Computed values

Hf6N2O (P-31m) by MS-B86bl -> heat of formation -1.34 eV atom⁻¹
Zr2V2CN (P2/m) by hybrid DFT (HSE06) -> heat of formation -0.88 eV atom⁻¹